Computed values

Compound & Space group & System & Method & Remark & Result \\
\hline
Ru(CH2CHCHCH2)(PhEt) adsorbed on Ru(0001) & - & PhEt: ethylbenzene & RPBE//rev-vdW-DF2 & the same calculation in rev-vdW-DF2 missed its lab check; a bond is so stretched that an adsorbate may be little more than its pieces & adsorption energy E_ads (negative = bound) -0.74 eV \\
reaction 1/2 [NiCl2]2(g) + 2/3 SiH3CH3(g) → Ni(s) + 2/3 SiCl3CH3(g) + H2(g) & - & - & RPBE//rev-vdW-DF2 & this method missed its lab check, putting depositions too far uphill & reaction energy from total electronic energies -2.15 eV; thermodynamic driving force as ΔG of reaction at 200 °C, each gas at 1 bar -2.19 eV; thermodynamic driving force as ΔG of reaction at 300 °C, each gas at 1 bar -2.19 eV; thermodynamic driving force as ΔG of reaction at 400 °C, each gas at 1 bar -2.20 eV \\
a-InGaZnO4 at a low density of 5.53 g/cm³ & - & random O atom, without defects & LAK with a full core hole on r2SCAN geometries & such values missed their lab check; a learned potential made the glass & 10-site average of the K-shell photoabsorption threshold Eth of O in a coordination environment of 1 In, 1 Ga and 1 Zn (0.25 Mb crossing, 1 eV smearing, calibrated to the experimental ZnO peak position) 531.73 eV; 4-site average of the K-shell photoabsorption threshold Eth of O in a coordination environment of 1 In, 1 Ga and 2 Zn (0.25 Mb crossing, 1 eV smearing, calibrated to the experimental ZnO peak position) 532.36 eV; centroid of the O K-edge X-ray absorption spectrum between 528 and 548 eV, broadened by 1 eV, aligned to the experimental peak of ZnO and averaged over 64 sites 538.50 eV; spectral centre of mass of the O K-edge absorption (528 to 548 eV, 1 eV smearing, calibrated using the measured peak of ZnO, minimum among 64 sites) 538.01 eV; highest of 64 site-resolved oxygen K-edge absorption centroids (taken from 528 to 548 eV, spectra broadened by 1 eV and calibrated to the experimental ZnO peak) 538.98 eV; 1σ of the O K-edge XANES centroid (N = 64 sites) 0.21 eV \\
amorphous gallium zinc oxide with an atomic Ga:Zn ratio of 5:1 & - & O atom (bonded to 3 Ga; 2.73 Å from the defect) at an O vacancy (charge 0; the missing O was bonded to 3 Ga; nearest metals Ga at 1.5 Å, Ga at 1.6 Å, Ga at 2.1 Å, Ga at 3.6 Å and Ga at 3.7 Å) & LAK on r2SCAN geometries & such values missed their lab check; a learned potential made the glass & NQCC C_Q for ¹⁷O 5.02 MHz \\
a Si dangling bond (backed by three Si) near the interface of SiO2 on Si0.75Ge0.25(001) strained to Si & - & 0.8 Å into the Si0.75Ge0.25 from interface 2, total charge 0, reaction: Si• + HF → Si-F + H & r2SCAN & one path at one site in one model; not checked against measurements & ΔE(∞), reactants and products each at infinite separation 0.35 eV \\
the aqueous cleavage of the In-N bond of In(OH)2(H2O)-NHIn(OH)2(H2O) (a cluster model of InN) by acid hydrolysis with H3O⁺ & - & 3 further explicit waters, etchant at 1 mol/L, hydrolysis & LC-ωPBE-D3(BJ)/SMD//B3LYP-D4 & this method missed its lab check; the metal has fewer neighbors than in many solids, so may react far more easily than its film; the metal may hold too few waters; ωB97M-V's barriers on metals are below measured ones; forms with a further bridge, which can be much lower, were left out & Δ‡G at 25 °C (greatest increase from the reactants or any preceding local minimum) 83.7 kJ/mol; log10(k_Eyring/s⁻¹) per bond at 25 °C with 1 mol/L etchant -1.9 \\
sublimation Nb2(OiPr)8(OMe)2(s) → Nb2(OiPr)8(OMe)2(g) & - & molecular crystal, P-1, Z = 1 per primitive cell, hypothetical packing taken from the Ta analogue & rev-vdW-DF2 & this method missed its lab check on differences between like compounds & vibrational zero-point energy of the vapour relative to the solid -1.8 kJ/mol \\
the aqueous oxidation of the Si-Ge bond of SiF3-Ge(SiH3)3 (a cluster model of SiGe) by H2O2 & - & 3 further explicit waters, etchant at 1 mol/L, multistep oxidation & r2SCAN-D4/SMD//B3LYP-D4 & this method missed its lab check; the change with temperature is unreliable; ωB97M-V's barriers for Ge and SiGe are far above those from measured etch rates & log10(k_Eyring/s⁻¹) per bond at 80 °C with 1 mol/L etchant 7.3 \\
cubic CoAl & Pm-3m & under [100] uniaxial tensile stress & PBEsol & the same calculation in r2SCAN missed its lab check; in r2SCAN an instability sets in before the peak & ideal tensile strength (first maximum of the true stress) 46.2 GPa \\
near-interface Ga vacancy, Al2SiO5 on (0001) GaN & - & in GaN, 4.1 Å from interface 2 (GaN (000-1), N face, against Al2SiO5), 4 N neighbours & r2SCAN & one site in one model; the defect moves or rebonds away from this site; includes a wider rearrangement of the stack; not converged with the cell's size; an unsure charge correction; the same calculation in HSE06 missed its lab check & Hubbard U of the defect level, U_eff, with q = +3 as the middle charge state 0.48 eV \\
vapor-phase conversion of NbH3Cl2 and BH3 into NbH4Cl and BH2Cl by exchange of ligands & - & - & collision-limit rate theory on r2SCAN-D4//ωB97X-D3(BJ) & not checked against measurements; no saddle was found, and the real rate may be far lower; the pair may be trapped as a complex & upper bound on log10 k_HPL at 100 °C (k in cm³/molecule/s) -24.3; upper bound on log10 k_HPL at 200 °C (k in cm³/molecule/s) -20.9; upper bound on log10 k_HPL at 300 °C (k in cm³/molecule/s) -18.6; upper bound on log10 k_HPL at 400 °C (k in cm³/molecule/s) -17.0 \\
bixbyite Y2O3 & - & bismuth incorporated on the yttrium sublattice, charge -3, spin 1/2, on the Y site with 6 O at a mean 2.28 Å, about C1 symmetry, nucleus: Bi with 2 O at 2.36 to 2.41 Å, part of the defect and with the most spin & DD-PBE0 on HSE06 geometries & this charge is never the stable one; the isotropic part lacks core polarization & A_iso(²⁰⁹Bi) -1364 MHz; b for ²⁰⁹Bi (A∥ = a + 2b) 627 MHz \\
ZrSiO4 & I41/amd & La on Zr's site, net spin 1 μB at charge 0 and 0 μB at charge -1 & HSE06 & depends on the cell's size; from an extrapolated curve; such values missed their lab check & E(q = -1, Req of q = 0) − E(q = -1, Req of q = -1) 1.65 eV; HR factor, q = -1, starting at the q = 0 geometry 42 \\
GaN(0001) with three F for every four top Ga atoms & - & ligand transfer F* + Si(CH3)4 → CH3* + SiF(CH3)3, which hands CH3 to a top Ga atom (originally bonded to 3 N and 3 F), surface area of 1.40 nm² per cell & RPBE//r2SCAN+rVV10 & r2SCAN+rVV10 missed its lab check on barriers; a higher saddle may lie on the way; the polar slab has an unscreened field & intrinsic barrier from the adsorbed state 0.47 eV; ETS relative to the separated reactants 0.85 eV; activation energy of the reverse reaction, measured from the adsorbed products 1.07 eV \\
β-Si3N4(0001):F,NH (6.0 and 6.0 nm⁻²) & - & C atom (in CH3; bonded to 3 H, and to Si of the surface) of reacted HfCp2Me2 (split into C11H13FHf (with F from the slab, with no bond to the surface) and CH3 (on Si)), surface concentration Γ = 0.67 nm⁻² & r2SCAN on r2SCAN+rVV10 geometries & other products may be lower & C Bader charge (ground state) -0.72 e; q_Bader(C) with the core hole (hole charge included) -1.42 e; number of electrons gained by the adsorbate on core-hole formation from Bader analysis, which overestimates the charge transfer 0.21 \\
In-Ga-Zn oxide (amorphous, 2:1:3 metal atomic ratio) & - & O atom (bonded to 1 In and 3 Zn; 2.90 Å from the defect) at two interstitial H from a split H2 (charge 0; as one H on metal and a hydroxyl; the metals nearest to either H are Zn at 1.7 Å, Zn at 1.8 Å, Zn at 2.2 Å, In at 2.6 Å and In at 2.8 Å) & LAK on r2SCAN geometries & such values missed their lab check; a learned potential made the glass & NQCC C_Q for ¹⁷O -1.47 MHz \\